We ran r2SCAN+U on ilmenite-type MnSnO3 and found that its Vzz at the O nucleus is -5.91 ×10²¹ V/m², its oxygen electric field gradient (EFG) asymmetry parameter is 0.61, its magnitude of CQ(O) is 3.66 MHz and its highest O NQR frequency is 1.03 MHz.
We ran r²SCAN on Sc4RhCu2Al (R-3m) and found that its Vzz at the Al nucleus is -0.83 ×10²¹ V/m², its aluminum electric field gradient (EFG) asymmetry parameter is 0.00, its magnitude of CQ(Al) is 2.96 MHz and its highest Al NQR frequency is 0.887 MHz.